[PBE] NbW3S4Se4 (space group Pm), -0.75% uniaxial strain along [010]: DOS near EF (about ±0.4 eV) = 0.245 states/eV per atom
[PBEsol] Al2C3N3V8 (space group P3m1, #156), in the unit cell of Ti8Al2C3N3: DOS near EF (about ±0.4 eV) = 0.639 states/eV per atom
[PBE+D3(BJ)] AgS (space group C2/c, #15): DOS near EF (about ±0.4 eV) = 0.380 states/eV per atom
[PW91] xifengite (Fe5Si3), -2% equibiaxial strain in (0001): DOS near EF (about ±0.4 eV) = 0.923 states/eV per atom, spin polarisation of the electronic states near the Fermi level = -29.61 %, largest atomic spin magnetic moment = 1.616 μB [experiment: unstrained Fe5Si3 (Mn5Si3 type, P63/mcm): ordered moment 1.05 μB (for Fe, one of two inequivalent Fe sites)]